Computed values

When YLiSSe (space group Cmm2, orthorhombic) is calculated with r2SCAN+SOC, the hole mass (harmonic mean over directions) is 0.489 m_e.
When BaLaF5 (space group C2/c, monoclinic) is calculated with DFT-PBEsol (remark: doubtful), the hole mass (harmonic mean over directions) is 2.422 m_e.
When NaAg3ZrSe4 (space group P-43m, cubic) is calculated with DFT-PBEsol, the hole mass (harmonic mean over directions) is 0.604 m_e, the shear modulus (Hill average) is 10.73 GPa, the Young's modulus (Hill average) is 29.31 GPa, the elastic constant C11 is 60.61 GPa and the elastic constant C12 is 24.20 GPa.
We ran DFT-r2SCAN on BaAu2O2 (space group I41/amd) and found that its hole mass (harmonic mean over directions) is 0.472 m_e.
When PbHgSTe (space group Pmm2, orthorhombic) is calculated with PBEsol+D3(BJ), the hole mass (harmonic mean over directions) is 0.788 m_e.
When ScIn3GaN5 (space group R3m, rhombohedral) is calculated with r2SCAN+rVV10, the hole mass (harmonic mean over directions) is 0.570 m_e.
We ran r2SCAN+D3(BJ)-ATM on Hg2SbI2 (space group P-1, triclinic) and found that its hole mass (harmonic mean over directions) is 0.697 m_e.
When KNa4CuO2Se (space group P4/mmm) is calculated with N12, the hole mass (harmonic mean over directions) is 1.268 m_e, the shear modulus (Hill average) is 17.91 GPa, the Young's modulus (Hill average) is 46.15 GPa, the elastic constant C11 is 61.30 GPa and the elastic constant C12 is 17.83 GPa.
When Li3AgBr4 (space group I-42m, tetragonal) is calculated with DFT-PBEsol (remark: doubtful), the hole mass (harmonic mean over directions) is 1.280 m_e.
We ran DFT-PBEsol on NaClF6 (space group R-3, rhombohedral) and found that its hole mass (harmonic mean over directions) is 1.555 m_e, its elastic constant C11 is 7.95 GPa, its elastic constant C12 is 8.91 GPa, its elastic constant C13 is 14.30 GPa and its elastic constant C33 is 47.50 GPa.
We ran optB88-vdW on Rb2SrCdCl6 (space group Fm-3m, cubic) (remark: doubtful) and found that its hole mass (harmonic mean over directions) is 1.875 m_e.
When LiAgGa2Se4 (space group I-42m, tetragonal) is calculated with DFT-PBEsol (remark: doubtful), the hole mass (harmonic mean over directions) is 0.328 m_e.
We ran DFT-r2SCAN on PbSi5C6 (space group P31m, trigonal) and found that its hole mass (harmonic mean over directions) is 0.620 m_e.
When CsRb2Au3As2 (space group R-3m, rhombohedral) is calculated with DFT-r2SCAN, the hole mass (harmonic mean over directions) is 0.628 m_e.
When AuAlS2 (space group R-3m) is calculated with DFT-r2SCAN, the hole mass (harmonic mean over directions) is 0.624 m_e, the shear modulus (Hill average) is 33.56 GPa, the Young's modulus (Hill average) is 89.38 GPa, the elastic constant C11 is 123.8 GPa and the elastic constant C12 is 38.88 GPa.
When BaGa2Se2Te2 (space group Cccm) is calculated with DFT (LDA), the hole mass (harmonic mean over directions) is 0.617 m_e.